ferroelectric t-PbZr<sub>0.5</sub>Ti<sub>0.5</sub>O<sub>3</sub>(001) (P4mm) between (001)-oriented nickel plates with no voltage across them, 16 cation planes thick, ending in (Zr,Ti)O2 below and PbO above, ordered alloy, fcc Ni strained to fit the film, single domain, polarized away from the top interface by r²SCAN+rVV10 (remark: not checked against measurements; an interface reacted; carriers spilled into the film in r2SCAN+rVV10, so barriers and fields reflect a pinned band edge, not the interface) => P<sub>z</sub>(film center)/P<sub>z</sub>(bulk) 88 %